Calculated properties

Task: estimate the ωB97M-V/SMD//B3LYP-D4 result for the fourth transition state in the aqueous cleavage of the Ge-O bond of Ge(OH)-OGeOH (a cluster model of GeO) by HF with H3O⁺ (3 further explicit waters, etchant at 1 mol/L, its parts already together, associative path; at this point: Ge-O forms and Ge-O breaks).
Answer: IAO atomic charge at the Ge centre 1.01 e, IAO partial charge of the leaving oxygen atom -0.86 e and Ge-O WBO (bond being formed) 0.46